DFT (PBE) run on NbMo₃ (R3̄m, rhombohedral) finished: near-Fermi-level density of states (DOS, window half-width ≈ 0.2 eV) = 0.507 states/eV per atom, avg. Fermi velocity v_F = 7.230 10⁵ m/s
DFT (PBE) run on Ta₂Si (ditantalum silicide) (I4/mcm, tetragonal), +1.5% biaxial strain in the (001) plane, other dimensions held finished: near-Fermi-level density of states (DOS, window half-width ≈ 0.2 eV) = 0.569 states/eV per atom
DFT (PBE) run on BaCuSnO₄ (I4mm, tetragonal), at 8 GPa (remark: doubtful) finished: near-Fermi-level density of states (DOS, window half-width ≈ 0.2 eV) = 0.126 states/eV per atom
DFT (PBE) run on MnFe₃ (P4/mmm, tetragonal), +2% biaxial strain in the (110) plane, other dimensions held finished: near-Fermi-level density of states (DOS, window half-width ≈ 0.2 eV) = 1.132 states/eV per atom, avg. Fermi velocity v_F = 2.551 10⁵ m/s, electron spin polarization in an energy window around E_F = 51.88 %, maximum spin magnetic moment on a single atom = 2.219 Bohr magnetons, strain energy = 11.99 meV atom⁻¹, mean in-plane stress σ_∥ (positive = tensile) = 8.233 GPa
DFT (PBE) run on Fe2Co4CdSi (R-3m) (remark: doubtful) finished: near-Fermi-level density of states (DOS, window half-width ≈ 0.2 eV) = 0.294 states/eV per atom, electron spin polarization in an energy window around E_F = 50.21 %
DFT (PBEsol) run on Lu (lutetium) (P6₃/mmc, hexagonal) finished: near-Fermi-level density of states (DOS, window half-width ≈ 0.2 eV) = 1.638 states/eV per atom, avg. Fermi velocity v_F = 3.048 10⁵ m/s, isotropically averaged Drude plasma energy = 4.392 eV, basal-plane Drude plasma energy ħω_p = 3.716 eV, unscreened plasma frequency along c = 5.500 eV, orientationally averaged ρλ figure of merit = 9.368 10⁻¹⁶ Ω m²
PBE+D3(BJ) run on Al2AsP (R-3m) finished: near-Fermi-level density of states (DOS, window half-width ≈ 0.2 eV) = 0.310 states/eV per atom, avg. Fermi velocity v_F = 7.242 10⁵ m/s
DFT (PBEsol) run on ordered In₀.₅Ga₀.₅Bi (R3m, rhombohedral) finished: near-Fermi-level density of states (DOS, window half-width ≈ 0.2 eV) = 0.119 states/eV per atom